crystal, symmetry, case, method, density of states within about 0.4 eV of the Fermi energy [states/eV per atom]
Ba2Mg4GaSn3, "C222, #21", "Cd(Mg) (site 2 of 3), substitution level 1/12", r2SCAN+SOC, 0.325